First-principles data

rVV10 gives C16H4Cl4N4 (P-1) (+0.5% biaxial strain in the (001) plane) an energy relative to the unstrained cell of 0.034 meV/atom and a mean in-plane stress, positive in tension of 0.091 GPa. MACE-MPA-0 (machine-learned potential) gives SnHg3Se4 (I-42m) (+2% strain along [100], no Poisson relaxation) an energy relative to the unstrained cell of 1.590 meV/atom and a uniaxial stress, positive in tension of 0.776 GPa. MS2 gives SbGaO2Se (P4mm) ((001) plane strained biaxially by -1.5%) an energy relative to the unstrained cell of 5.579 meV/atom and a mean in-plane stress, positive in tension of -3.500 GPa. rigid-ion Morse (force field) predicts that rutile stannic oxide (P4_2/mnm) ((100) plane strained biaxially by -0.75%) has an energy relative to the unstrained cell of 1.377 meV/atom and a mean in-plane stress, positive in tension of -2.475 GPa. DFT-LDA gives zinc tin antimonide (ZnSnSb2) (I-42d) ((110) plane strained biaxially by -3%) an energy relative to the unstrained cell of 17.96 meV/atom and a mean in-plane stress, positive in tension of -3.238 GPa. GGA-PBEsol gives InGaB4As6 (Cm) (-1% uniaxial deformation along [001]) an energy relative to the unstrained cell of 1.059 meV/atom and a uniaxial stress, positive in tension of -1.926 GPa. GFN1-xTB (tight binding) gives MgPb3Se2Te2 (R3m) ((10-10) plane strained biaxially by -3%) an energy relative to the unstrained cell of 13.11 meV/atom and a mean in-plane stress, positive in tension of -2.603 GPa. PET-OMat-S (machine-learned potential) gives Ti3Ni4Ge4 (Immm) ((001) plane strained biaxially by -0.5%) an energy relative to the unstrained cell of 0.640 meV/atom and a mean in-plane stress, positive in tension of -1.447 GPa.